Calculated properties

1. intermetallic Ti5CuZn4 in Pmma, #51: DFT-r2SCAN states at the Fermi level per eV per atom of its element (Ti 3d) 0.99, states at the Fermi level per eV per atom of its element (Cu 3d) 0.12, states at the Fermi level per eV per atom of its element (Zn 3d) 0.017
2. intermetallic Zr3Rh2Pd in Cmmm, #65: DFT-r2SCAN states at the Fermi level per eV per atom of its element (Zr 4d) 1.10, states at the Fermi level per eV per atom of its element (Rh 4d) 0.63, states at the Fermi level per eV per atom of its element (Pd 4d) 0.38
3. iron cobalt phosphide (FeCoP4) in P2/m, #10: DFT-r2SCAN states at the Fermi level per eV per atom of its element (Fe 3d) 0.30, states at the Fermi level per eV per atom of its element (Co 3d) 0.13, states at the Fermi level per eV per atom of its element (P 3p) 0.071
4. YRuSn in P-62m: DFT-r2SCAN states at the Fermi level per eV per atom of its element (Y 4d) 0.44, states at the Fermi level per eV per atom of its element (Ru 4d) 0.85, states at the Fermi level per eV per atom of its element (Sn 5s) 0.034, states at the Fermi level per eV per atom of its element (Sn 5p) 0.48
5. intermetallic Sr2Pt2Zn3 in C2/m, #12: DFT-r2SCAN states at the Fermi level per eV per atom of its element (Sr 4d) 0.52, states at the Fermi level per eV per atom of its element (Pt 5d) 0.17, states at the Fermi level per eV per atom of its element (Zn 3d) 0.008
6. intermetallic SrScGa2 in P4/mmm, #123: DFT-r2SCAN states at the Fermi level per eV per atom of its element (Sr 4d) 0.34, states at the Fermi level per eV per atom of its element (Sc 3d) 0.73, states at the Fermi level per eV per atom of its element (Ga 4s) 0.057, states at the Fermi level per eV per atom of its element (Ga 4p) 0.36
7. intermetallic Zr3MoAl8 in R3m, #160: DFT-r2SCAN states at the Fermi level per eV per atom of its element (Zr 4d) 0.71, states at the Fermi level per eV per atom of its element (Mo 4d) 0.97, states at the Fermi level per eV per atom of its element (Al 3p) 0.10
8. AgAuSn in R-3m: DFT-r2SCAN states at the Fermi level per eV per atom of its element (Ag 4d) 0.050, states at the Fermi level per eV per atom of its element (Au 5d) 0.073, states at the Fermi level per eV per atom of its element (Sn 5s) 0.068, states at the Fermi level per eV per atom of its element (Sn 5p) 0.47
9. hafnium nitride (Hf4N3) in I4/mmm, #139: DFT-r2SCAN states at the Fermi level per eV per atom of its element (Hf 5d) 0.60, states at the Fermi level per eV per atom of its element (N 2p) 0.12
10. C1 N1 Sn1 Y3 in P-3m1, #164: DFT-r2SCAN states at the Fermi level per eV per atom of its element (Y 4d) 0.31, states at the Fermi level per eV per atom of its element (Sn 5s) 0.036, states at the Fermi level per eV per atom of its element (Sn 5p) 0.31, states at the Fermi level per eV per atom of its element (C 2p) 0.59, states at the Fermi level per eV per atom of its element (N 2p) 0.019
11. intermetallic VW6Cr in Cmmm, #65: DFT-r2SCAN states at the Fermi level per eV per atom of its element (V 3d) 0.64, states at the Fermi level per eV per atom of its element (W 5d) 0.27, states at the Fermi level per eV per atom of its element (Cr 3d) 0.64
12. intermetallic V2Ni3Pd4 in C2/m, #12: DFT-r2SCAN states at the Fermi level per eV per atom of its element (V 3d) 1.24, states at the Fermi level per eV per atom of its element (Ni 3d) 0.95, states at the Fermi level per eV per atom of its element (Pd 4d) 0.30
13. intermetallic IrPd2Pt3 in C2/m, #12: DFT-r2SCAN states at the Fermi level per eV per atom of its element (Ir 5d) 2.01, states at the Fermi level per eV per atom of its element (Pd 4d) 1.31, states at the Fermi level per eV per atom of its element (Pt 5d) 1.46
14. cobalt palladium antimonide (CoPdSb) in P4/nmm, #129: DFT-r2SCAN states at the Fermi level per eV per atom of its element (Co 3d) 0.33, states at the Fermi level per eV per atom of its element (Pd 4d) 0.15, states at the Fermi level per eV per atom of its element (Sb 5s) 0.030, states at the Fermi level per eV per atom of its element (Sb 5p) 0.14
15. intermetallic Dy4FeGa12 in Im-3m, #229: DFT-r2SCAN states at the Fermi level per eV per atom of its element (Dy 5d) 0.24, states at the Fermi level per eV per atom of its element (Fe 3d) 0.77, states at the Fermi level per eV per atom of its element (Ga 4s) 0.052, states at the Fermi level per eV per atom of its element (Ga 4p) 0.14
16. dysprosium manganese copper phosphide (Dy2Mn3Cu9P7) in P-6, #174: DFT-r2SCAN states at the Fermi level per eV per atom of its element (Dy 5d) 0.11, states at the Fermi level per eV per atom of its element (Mn 3d) 0.095, states at the Fermi level per eV per atom of its element (Cu 3d) 0.025, states at the Fermi level per eV per atom of its element (P 3p) 0.066